We ran transition-state theory on rev-vdW-DF2//r2SCAN+rVV10 on bis(acetylacetonato)dicarbonylruthenium adsorbed on a full inhibitor layer of bis(dimethylamino)dimethylsilane (bound by SiMe2(NMe2)2 → SiC6H17N2* + ½ H2; 1.9 per nm²) on bare (0001) face of ruthenium (surface cell area 1.57 nm²) (remark: not checked against measurements; with estimated vibrations) and found that its log10 of the rate constant of molecular desorption in s⁻¹ (150 °C) is 12.6.